DFT results

HSE06 predicts that V substituting for Ir in IrO2 in P42/mnm (1 in 8) (remark: doubtful: the run may have ended in a false, metastable or unconverged electronic or spin state) has a M_tot per cell of 0.048 Bohr magnetons.
PBEsol gives a (11-20)-oriented surface of indium cobalt nickel antimonide (In2CoNiSb2) in R3m (film 4.3 angstroms in thickness) a work function Φ of 4.4 eV.
HISS predicts that a Cd-for-Al substitution (Cd(Al)) (14-fold site) in Pt-Ni-Al compound PtNi2Al3 in P4/mmm (site fraction 1/12) has a density of electronic states g(E) within roughly 0.4 eV on either side of the Fermi level of 0.258 states/eV per atom.
r2SCAN gives a (10-10)-oriented surface of Hf-Co-Al compound Hf2Co3Al in P6_3/mmc (film 4.3 angstroms in thickness) (remark: doubtful: the cells may be in different spin or electronic states, so their differences needn't come from the stated change) a surface energy σ of 2.6 J/m².
PBEsol gives Pt substituting for Co (next to 7 Si and 1 V) in VCo2Si3 in R3m (1 in 8) an energy of substitution of -0.4 eV.
PET-MAD-S 1.6 (machine-learned potential) gives a Cu-for-Ir substitution (Cu(Ir)) in D019 WIr3 in P6_3/mmc (site fraction 1/18) an energy of substitution of 1.0 eV.
HSE12s gives a (010)-oriented surface of Sc-Rh compound Sc3Rh in Pnma (film 12.6 angstroms in thickness) a work function Φ of 3.0 eV.
TM predicts that a W-for-Pd substitution (W(Pd)) (4-fold site) in palladium silicide (Pd2Si) in P31m (site fraction 1/18) has an energy of substitution of 3.0 eV.
rev-vdW-DF2 gives a (100) film of ZrPd2Zn2 (about 11 Å thick (on the ordered crystal's own axes), with Au for the outermost Pd) a density of electronic states g(E) within roughly 0.2 eV on either side of the Fermi level of 0.691 states/eV per atom.
evGW0@PBEsol gives KAg3ZrS4 in P-43m a calculated Eg of 2.4 eV.
vdW-DF2 predicts that I substituting for Te in HfTaSe3Te in P3m1 (1 in 4) has a density of electronic states g(E) within roughly 0.4 eV on either side of the Fermi level of 0.358 states/eV per atom.
LDA predicts that a (101)-oriented surface of hafnium iridium arsenide (Hf4IrAs) in P4/mcc (film 4.2 angstroms in thickness) has a work function Φ of 4.1 eV.
LDA predicts that a Sb-for-S substitution (Sb(S)) (site 3 of 3) in MgCdSSe in P3m1 (site fraction 1/9) (remark: doubtful) has a calculated largest energy gap near the Fermi level of 0.635 eV.
HSEsol gives a P-for-B substitution (P(B)) (site 1 of 3) in yttrium boride (YB4) in P4/mbm (site fraction 1/32) a density of electronic states g(E) within roughly 0.4 eV on either side of the Fermi level of 0.107 states/eV per atom.
r2SCAN predicts that the Co-Pd compound Co5Pd2 in C2/m has a ΔEf of 0.0 eV atom⁻¹.
SevenNet-0 (machine-learned potential) predicts that a neutral vacancy on the Mn sublattice (V(Mn)) in Zr-Mn-Pt compound ZrMnPt2 in P4/mmm (supercell size: 32 atoms, reference: pure elements) has a defect formation energy of 0.7 eV.
PBEsol gives a neutral Ar interstitial defect (Ar(i)) in SrNiTeO6 in P312 (calculated in a cell of 27 atoms) a calculated largest energy gap near the Fermi level of 0.760 eV and a calculated gap between the highest occupied and lowest unoccupied levels of 0.760 eV.
rMS-RPBEl predicts that a neutral vacancy on the Co sublattice (V(Co)) in Co-Al compound CoAl3 in P-3m1 (supercell of 36 atoms, under aluminum-rich conditions) (remark: doubtful: it includes the strain energy of another functional's geometry) has a defect formation energy of 0.7 eV.
LDA (VWN) predicts that the Nb-Co-Ir-Pb compound Nb4CoIr3Pb4 in P-43m (remark: doubtful: it includes the strain energy of another functional's geometry) has an enthalpy of mixing ΔH_mix from the F-43m end members NbIrPb and NbCoPb of 9.681 meV atom⁻¹.
r2SCAN gives an Ag-for-Sn substitution (Ag(Sn)) in copper zinc tin sulfide (Cu2ZnSnS4) in I-4 (site fraction 1/4) an energy of substitution of 1.8 eV.
PBEsol predicts that an ultrathin sheet of iron niobium sulfide (FeNb2S6) in C2/m (2L) has a density of electronic states g(E) within roughly 0.2 eV on either side of the Fermi level of 0.300 states/eV per atom, a spin polarization ratio near the Fermi energy of -49.19 % and a largest on-site spin moment of 2.387 Bohr magnetons.
HSE06+D3(BJ) predicts that a neutral vacancy on the S sublattice (V(S)) (site 4 of 4) in Hf2PtS4Se2 in P3m1 (calculated in a cell of 36 atoms) (remark: doubtful: a hybrid seldom loses a moment, so this one has probably kept a false state from its start) has a calculated largest energy gap near the Fermi level of 0.691 eV, a M_tot per cell of 0.000 Bohr magnetons and a largest on-site spin moment of 0.042 Bohr magnetons.
LDA predicts that a neutral vacancy on the Si sublattice (V(Si)) (site 3 of 7) in Si13C in Imm2 (supercell of 28 atoms, under carbon-rich conditions) (remark: doubtful: it includes the strain energy of another functional's geometry) has a defect formation energy of 3.9 eV.
r2SCAN predicts that a neutral vacancy on the Ge sublattice (V(Ge)) in alpha-cristobalite GeO2 (calculated in a cell of 24 atoms) has an average outward displacement of the defect's nearest neighbors of -0.392 Å and a maximum host-atom displacement of 0.752 Å.
r2SCAN predicts that neutral antisite Sr on the Ca sublattice (Sr(Ca)) in SrCa2TeO6 in R-3 (calculated in a cell of 40 atoms) has a calculated largest energy gap near the Fermi level of 4.109 eV and a calculated gap between the highest occupied and lowest unoccupied levels of 4.109 eV.
PET-OMat-S (machine-learned potential) gives the V-W-Pd compound VWPd in P4/nmm a compression modulus of 190 GPa.
PBEsol gives NdSbTe in P4/nmm a ΔEf of -1.2 eV atom⁻¹.
PBEsol+D3(BJ) predicts that the (110) surface of Hg2SSe in I-42d (6.4 Å film) has a valence band maximum below the vacuum level of 5.4 eV.
MACE-MPA-0 (machine-learned potential) predicts that tantalum niobium nitride (TaNb4N5) in Cm has a compression modulus of 406 GPa.
PBEsol gives a neutral vacancy on the Al sublattice (V(Al)) (next to 9 Al and 2 Mn) in Mn-Co-Al compound MnCoAl12 in Amm2 (calculated in a cell of 28 atoms) a density of electronic states g(E) within roughly 0.4 eV on either side of the Fermi level of 0.375 states/eV per atom.
r²SCAN+D4 gives francium sodium phosphide (FrNa2P) in Pmmn a ΔEf of -0.4 eV atom⁻¹.
HISS predicts that a (100)-oriented film of Ca-Pd-In compound CaPd4In2 (film thickness ~8 Å, plane indexed on the ordered lattice, Ga replacing the outermost In atoms) has a calculated Eg of 0.0 eV.